Computed values

compound & case & method & remark & result \\
\hline
pristine W(110) & reaction [C4H3N]H* + MoCl5 → [C4H3N]MoCl4* + HCl at a full inhibitor layer of pyrrole (bound by pyrrole → C4H4N* + ½ H2; 4.7 per nm²), 1.48 nm² supercell, gas pressure 10 Pa & transition-state theory on r²SCAN+rVV10 & not checked against measurements; each molecule is taken to wait as the bound ion; from a constrained structure, not a true saddle; with estimated vibrations & log k$_b$ (base 10, backward reaction, s⁻¹) at 400 °C 10.3; base-10 logarithm of the reactive sticking coefficient, 400 °C 0.0 \\
amorphous HfO2 with 6.7 OH per nm² & reaction O-H* + Ru(tmm)(CO)3 → O-Ru(CO)3(tmm·H)* (Ru(tmm)(CO)3 = tricarbonyl(trimethylenemethane)ruthenium) at a full inhibitor layer of butylphosphonic acid (bound by BuPO3H2 + OH* → PC4H10O3* + H2O; 3.3 per nm²), less one molecule per cell,, 1.19 nm² cell, gas at 10 Pa & transition-state theory on r²SCAN+rVV10 & not checked against measurements; a product has no bond to the surface, and might desorb; from a constrained structure, not a true saddle; one patch of a glass that a learned potential made; the true top may be higher; with estimated vibrations & log k$_b$ (base 10, backward reaction, s⁻¹) at 250 °C 4.7 \\